Calculated properties

Q: What does DFT-PBEsol give for the band of the bend of OH bonded to two Hf (mixed with the symmetric Hf-O stretch of OH bonded to two Hf; the 7th highest in wavenumber of 7 such; one mode per cell) at the reacting site after the step O-HfCl3* + H2O → O-HfCl2(OH)* + HCl (earlier: HfCl4 binds at O-H and loses Cl as HCl) on amorphous HfO2 with 6.7 OH/nm² (cell covering 1.2 square nanometres) (remark: such values missed their lab check in r2SCAN+rVV10; one small patch, and a learned potential made the glass; the product may have lower forms)?
A: The vibrational frequency in the harmonic approximation is 364 cm⁻¹.